First-principles data

r2SCAN gives CoCuGaAs(010) surface (space group Pmn2_1) (17.3 Å thick film) a density of states within about 0.2 eV of the Fermi level of 0.468 states/eV per atom. WC gives a (111)-oriented film of Rh (≈9 Å thick, Rh → Pt substitution at the outermost Rh sites) a density of states within about 0.2 eV of the Fermi level of 1.596 states/eV per atom. PBE gives Pt2Rh (space group P-3m1) a density of states within about 0.2 eV of the Fermi level of 1.920 states/eV per atom and a mean Fermi velocity of 3.505 10⁵ m/s. r2SCAN+D3(BJ) gives vulcanite CuTe a density of states within about 0.2 eV of the Fermi level of 0.376 states/eV per atom and a mean Fermi velocity of 6.907 10⁵ m/s.